According to r2SCAN+rVV10, the Rh(111)/Pca2_1-Hf0.5Zr0.5O2(111)/Rh(111) junction in short circuit (6 cation planes thick, ordered alloy, fcc Rh strained to fit the film, abrupt single-domain model, polarization counted from cubic fluorite, with 1 O added for each outermost cation at its top interface, polarized away from the top interface, at the interface that the polarization points away from) (remark: not checked against measurements; the film reconstructed here) has a N_contacts/A for Zr(film)–Rh(electrode) of 6.6 per nm², a shortest Zr(film)–Rh(electrode) distance of 3.66 angstrom and an average Zr–Rh contact length (Zr in the film, Rh in the electrode) of 3.74 angstrom.